Compound & Symmetry & System & Method & Density of states within about 0.4 eV of the Fermi level [states/eV per atom] \\
\hline
NbWS4 & - & P atom occupying a S lattice site (P_S) (next to 1 Nb and 2 W) in a sheet, 12.5% P-doped & DFT-PBE & 0.538 \\
Hf3Ru3BiAsP & P-6, hexagonal & - & SCAN & 0.433 \\